DFT results

[HSE06] PbGa2Se2Te2 in Cccm: mean electron mass = 0.26 electron masses